Formula & Symmetry & Case & Functional & Remark & Result \\
\hline
MgO & - & Mg-site Nb (NbMg), 12.5% Nb & AM05 & - & net spin moment of the cell 2.999 μB; largest spin moment on one atom 2.200 μB \\
Cs3MnI5 & I4/mcm & neutral vacancy on the I sublattice (VI) (next to 1 Mn), 36-atom cell & r²SCAN & - & net spin moment of the cell 19 μB; largest spin moment on one atom 4.516 μB \\
ordered Cs0.75Rb0.25Br & I4/mmm & neutral Br self-interstitial (Br_i), 32-atom cell & LDA & - & net spin moment of the cell 1 μB; largest spin moment on one atom 0.479 μB \\
Na4AgI5 & R-3m & neutral vacancy on the I sublattice (VI) (site 2 of 3), 30-atom cell & TM & doubtful & net spin moment of the cell 0.125 μB; largest spin moment on one atom 0.003 μB \\
PbHfO3 & R3c & Pb-site Ag (AgPb), 1 in 6 & vdW-DF-cx & - & net spin moment of the cell 0.997 μB; largest spin moment on one atom 0.173 μB \\
InAl5Sb6 & Pm & neutral vacancy on the Sb sublattice (VSb) (site 5 of 6), 24-atom cell & PBEsol & doubtful & net spin moment of the cell 0.104 μB; largest spin moment on one atom 0.005 μB \\
Cd4GeSe6 & Cc & Se-site Sb (SbSe) (site 1 of 6), 1 in 24 & r²SCAN & doubtful & net spin moment of the cell 0.333 μB; largest spin moment on one atom 0.088 μB \\
Ruddlesden–Popper Sr3Ti2O7 & I4/mmm & W substituting for Ti, 1 in 4 & PBEsol & doubtful: the moment doesn't fit the electron count, so bands are partly filled on this k-mesh & net spin moment of the cell 0.587 μB; largest spin moment on one atom 0.218 μB \\
ScAlO3 perovskite & - & Al-site Fe (FeAl), 1 in 8 & PBEsol+SOC & - & net spin moment of the cell 0.999 μB; largest spin moment on one atom 0.919 μB; largest orbital moment on one atom, in size 0.188 μB \\
InSiS3 & P-31m & Al substituting for Si, 1 in 6 & TM & - & net spin moment of the cell 0.999 μB; largest spin moment on one atom 0.135 μB \\
LiLuC2O6 & R-3 & Pb substituting for Lu, 1 in 4 & LDA & doubtful: the moment doesn't fit the electron count, so bands are partly filled on this k-mesh & net spin moment of the cell 0.831 μB; largest spin moment on one atom 0.160 μB \\
Ca6SeTe5 & C2/m & Te-site Bi (BiTe) (site 1 of 3), 1 in 20 & PBEsol & doubtful & net spin moment of the cell 0.500 μB; largest spin moment on one atom 0.192 μB \\
ordered In0.625Al0.375N & Pm & neutral vacancy on the In sublattice (VIn) (site 1 of 4), 32-atom cell & r2SCAN+D4 & - & net spin moment of the cell 3 μB; largest spin moment on one atom 0.658 μB \\
ordered Ga0.6Al0.4P0.2As0.8 & P1 & neutral vacancy on the As sublattice (VAs) (site 1 of 4), 30-atom cell & PBEsol & doubtful & net spin moment of the cell 0.138 μB; largest spin moment on one atom 0.018 μB \\
2H-BaNiO3 & - & Ni-site Cr (CrNi), 1 in 6 & r²SCAN & - & net spin moment of the cell 2 μB; largest spin moment on one atom 1.630 μB \\
Pt7Cu & Fm-3m & Co substituting for Pt (next to 12 Pt), 1 in 28 & HSE06 & doubtful & net spin moment of the cell 8.138 μB \\